* CuBr:Li ([Li] = 10^16 cm⁻³, growth temperature 100 °C, anion share 1): HSE (33% exact exchange) with PBEsol spin-orbit shift acceptor level E_A 0.238 eV
* MoSe2:Nb ([Nb] = 10^20.7 cm⁻³, growth temperature 1100 °C, anion share 0.6): HSE06 with charged-cell correction acceptor level E_A 0.151 eV
* BAs–BP alloy (35% BP) doped with Be to 10^19.25 cm⁻³ and grown at 900 °C at anion share 0.35: our DFT code (r²SCAN) acceptor level E_A 0.0556 eV, log10 of the solubility limit in cm⁻³ 19.30, thermodynamic supersaturation -0.0231 eV
* cubic GaN doped with magnesium to a concentration of 10^15.2 cm⁻³ and annealed at 800 °C after growth at 960 °C, anion share 1 and a hydrogen pressure of 10^−1 bar: VASP (PBEsol with hybrid band edges) (remark: hydrogen from H2 or its compound with the anion, whichever gives it the lower chemical potential) acceptor level E_A 0.127 eV
* 4H-SiC, doped with 10^17.5 cm⁻³ Al, grown at 1800 °C with anion share 0.5 and 10^−1 bar of hydrogen, annealed at 1200 °C: HSE06 with PBEsol spin-orbit shift and charged-cell correction (remark: hydrogen from H2 or its compound with the anion, whichever gives it the lower chemical potential) acceptor level E_A 0.213 eV
* WSe2 doped to 10^20.5 cm⁻³ with niobium, grown at 1100 °C in 10^−3.5 bar of hydrogen with the anion chemical potential a fraction 0.3 of the way from the anion-poor to the anion-rich limit, and subsequently annealed at 425 °C: HSE06 with charged-cell correction acceptor level E_A 0.139 eV
* GaAs–AlAs alloy (6% AlAs) doped with Be to 10^20 cm⁻³, grown at 900 °C, anion share 0.7 and a hydrogen partial pressure of 10^−1 bar, with a post-growth anneal at 400 °C: VASP (PBEsol) acceptor level E_A 0.0224 eV
* crystal of SnO2 grown under hydrogen at 10^0 bar, anion share 1 and a temperature of 1000 °C, with indium doping of 10^18 per cm³: VASP (PBEsol with hybrid band edges) (remark: hydrogen from H2 or its compound with the anion, whichever gives it the lower chemical potential) acceptor level E_A 0.237 eV